r²SCAN+rVV10 and r²SCAN run on Au2O7Se2 in Pba2 finished: frequency of the most intense IR-active phonon = 658 cm⁻¹, IIR of the strongest band = 2661 km/mol, total IR intensity = 6434 km/mol, highest polar LO phonon frequency = 811 cm⁻¹
DFT (r2SCAN) run on A15 RhV3 finished: highest lattice vibrational frequency = 339 cm⁻¹, average phonon frequency = 219 cm⁻¹, ΘD from the first moment of the phonon DOS = 420 K, widest gap in the phonon density of states = 0 cm⁻¹, zero-point energy (ZPE) = 40.7 meV/atom, specific heat at constant volume at 298 K = 0.354 J/(g K)
DFT (r2SCAN) run on alpha-SnF2 in C2/c finished: mean on-site interatomic force constant (IFC) for Sn = 157 N/m, mean on-site interatomic force constant (IFC) for F = 72 N/m
DFT (r2SCAN) run on BeCN2 in Cm (remark: signs depend on the cell's orientation) finished: frequency-doubling coefficient d32 = 16.5 pm/V, frequency-doubling coefficient d33 = -9.52 pm/V, frequency-doubling coefficient d12 = -5.59 pm/V, frequency-doubling coefficient d11 = 3.10 pm/V, frequency-doubling coefficient d13 = 1.07 pm/V, frequency-doubling coefficient d31 = 0.10 pm/V
DFT (r2SCAN) run on AlRhFeTi in F-43m finished: average electronic dielectric constant = 35.82
r²SCAN+rVV10 run on Mg3Te2Se in Cc (remark: without LO-TO splitting) finished: highest optical phonon frequency at Γ = 293 cm⁻¹
DFT (r2SCAN) run on BaCa3Ge2 in Pmc21 (remark: without LO-TO splitting) finished: highest optical phonon frequency at Γ = 211 cm⁻¹
r²SCAN+SOC run on La2Zr2O7 (lanthanum zirconate) in Fd-3m, valence-band holes finished: thermoelectric power (TEP) at 300 K with doping of 1e+18 per cubic centimetre = 706 μV/K, thermoelectric power (TEP) at 300 K with doping of 1e+19 per cubic centimetre = 509 μV/K, thermoelectric power (TEP) at 300 K with doping of 1e+20 per cubic centimetre = 318 μV/K, thermoelectric power (TEP) at 300 K with doping of 1e+21 per cubic centimetre = 148 μV/K
r²SCAN+U run on RhCoNiO4 in P4122, absolute temperature 300 K finished: percentage ratio of third-order to harmonic forces under classical thermal sampling = 17, % of heat-carrying phonon scattering from 4ph processes = 3, percentage of κ_lat carried by phonon coherences = 2
DFT (r2SCAN) run on wurtsalt ZrZnN2 finished: pressure derivative of the highest mode frequency = 4.9 cm-1/GPa, mode Grüneisen parameter γ of the highest optical phonon = 1.37, lowest mode Grüneisen parameter γi, excluding modes below 50 cm-1 = 1.34, bulk modulus = 193 GPa
DFT (r2SCAN) run on TlSn2P3O12 in R-3c finished: V/N = 14.0 Å3/atom
DFT (r2SCAN) run on Hf3Rb2OF12 in R-3m, absolute temperature 300 K finished: lattice contribution to the thermal conductivity along a within one grain of size 100 nm = 1.3 W/m-K, κL along b in a single 100 nm grain = 1.3 W/m-K, c-axis lattice thermal conductivity of a single 100 nm grain = 0.59 W/m-K